Computed values

DFT-PBEsol predicts that SnGe (space group P63mc) has an energy relative to the I$\bar{4}$m2 phase of -61.99 meV per atom.
LDA (VWN) predicts that zinc-blende Si$_{0.5}$Ge$_{0.5}$ (remark: doubtful: it includes the strain energy of another functional's geometry) has an energy relative to the I$\bar{4}$m2 phase of -228.2 meV per atom.
DFT-r2SCAN predicts that PbSi (space group P6$_{3}$mc) (remark: doubtful: it includes the strain energy of another functional's geometry) has an energy relative to the I$\bar{4}$m2 phase of -172.2 meV per atom.